Computed values

r²SCAN+U run on AgNiF6 in No. 2 finished: largest local moment = 1.04 μB, J_s = 0.00 T, energy by which FM order is favored over the best competing order = -28 meV per magnetic atom